First-principles data

r2SCAN+U run on triclinic SrNi₂(PO₄)₂ (P1̄), calculated at 300 K finished: percentage ratio of third-order to harmonic forces under classical thermal sampling = 13, percentage share of four-phonon interactions in the scattering of heat-conducting phonons = 11, percent of lattice heat conduction due to interband phonon tunneling = 16
r2SCAN + SOC run on anti-K2NiF4-type Ca₄P₂O finished: intrinsic a-axis thermopower at 900 K = -518 uV/K, Seebeck coefficient along c at zero doping and T = 900 K = 121 uV/K
HSE06 + SOC run on orthorhombic Ba₂ZnS₃ (Pnma), holes in the valence band finished: (S²σ/τ)_max at T = 300 K = 5.8 ×10¹⁰ W/(m K² s), (S²σ/τ)_max at T = 600 K = 11 ×10¹⁰ W/(m K² s), (S²σ/τ)_max at T = 900 K = 15 ×10¹⁰ W/(m K² s)
HSE06 + SOC run on MgGaAlSe4 (I-4), electrons finished: Seebeck coefficient (1e+18 cm⁻³ doping, 600 K) = -404 uV/K, Seebeck coefficient (1e+19 cm⁻³ doping, 600 K) = -218 uV/K, Seebeck coefficient (1e+20 cm⁻³ doping, 600 K) = -114 uV/K, Seebeck coefficient (1e+21 cm⁻³ doping, 600 K) = -82 uV/K
DFT (r2SCAN) run on Ba3P14 (P21/c) finished: static relative permittivity = 12
DFT (r2SCAN) run on cubic HfFeRuSn (F4̄3m) finished: rms atomic displacement of hafnium per Cartesian direction at 0 K = 0.028 Å, rms atomic displacement of iron per Cartesian direction at 0 K = 0.039 Å, rms atomic displacement of ruthenium per Cartesian direction at 0 K = 0.031 Å, rms atomic displacement of tin per Cartesian direction at 0 K = 0.031 Å
HSE06 + SOC run on As2Se3 (P-1), electrons finished: Seebeck coefficient (1e+18 cm⁻³ doping, 900 K) = -652 uV/K, Seebeck coefficient (1e+19 cm⁻³ doping, 900 K) = -454 uV/K, Seebeck coefficient (1e+20 cm⁻³ doping, 900 K) = -260 uV/K, Seebeck coefficient (1e+21 cm⁻³ doping, 900 K) = -92 uV/K
r2SCAN + SOC run on CsSbS2 (P21/c), holes finished: Seebeck coefficient (1e+18 cm⁻³ doping, 600 K) = 769 uV/K, Seebeck coefficient (1e+19 cm⁻³ doping, 600 K) = 570 uV/K, Seebeck coefficient (1e+20 cm⁻³ doping, 600 K) = 372 uV/K, Seebeck coefficient (1e+21 cm⁻³ doping, 600 K) = 174 uV/K